First-principles data

molybdenum nickel boride (MoNi<sub>2</sub>B) (space group Cmcm, #63) by a learned potential, quasi-harmonic to first order, on a structure that the potential relaxed and DFT didn't => coefficient of linear thermal expansion parallel to c at 300 K (machine learning force field) 15.2 10⁻⁶/K
Ge<sub>3</sub>Br<sub>4</sub>Cl<sub>2</sub> (space group P-1, #2) by r2SCAN, of the electrons alone, at long wavelengths => optical birefringence 0.433, index of refraction 2.160
Cs2Na3(CN2)2(N3) (space group Cm) by DFT (r2SCAN) => electronic part of the relative permittivity (ε<sub>el</sub>) 2.69, wavenumber of the softest optical phonon 36 cm^-1, maximum zone-center phonon frequency with LO-TO splitting 2167 cm^-1, in-phase vibration frequency of Na and its periodic replicas 191 cm^-1
Sb<sub>4</sub>Te<sub>2</sub>Se (space group R-3m, #166) by DFT (LDA) => density ρ 6.71 g/cm³, total density of states (TDOS) at E<sub>F</sub> 0.03 per eV per atom
cesium thallium iridium bromide (Cs<sub>2</sub>TlIrBr<sub>6</sub>) (space group P-3m1, #164) by DFT (r2SCAN) => net magnetic moment μ 0.00 μB/atom
BaPoO<sub>3</sub> (space group Imma, #74) by hybrid DFT (HSE06) => calculated direct band gap 0.35 eV, density ρ 7.78 g/cm³, energy relative to competing phases 10 meV atom⁻¹
layered perovskite Ta<sub>2</sub>SrLi<sub>2</sub>O<sub>7</sub> (space group I4/mmm, #139) by r2SCAN, averaged at 300 K => direction-averaged hole mass 2.55 mₑ
MgNb2O4 (space group C2/m) by DFT (r2SCAN) => cell volume per atom 11.3 Å³/atom
ScMg3 (space group Fm-3m) by PBEsol with the coupling to phonons => electronic specific heat coefficient γ 6.44 mJ/(mol K²)
nickel beryllium boride (Ni<sub>4</sub>BeB<sub>4</sub>) (space group C2/c, #15) by DFT (r2SCAN) => shear modulus G 91.4 GPa, Young modulus 244 GPa
manganese arsenide (MnAs<sub>2</sub>) (space group I2<sub>1</sub>2<sub>1</sub>2<sub>1</sub>, #24) by r2SCAN+rVV10 => calculated electronic band gap 0.53 eV
niobium sulfide (NbS<sub>3</sub>) (space group Pnma, #62) by hybrid DFT (HSE06) => calculated electronic band gap 1.16 eV [measured: NbS3 (type II, P21/m): band gap = 0.38 eV (Peierls gap 2Δ of the charge-density-wave state)]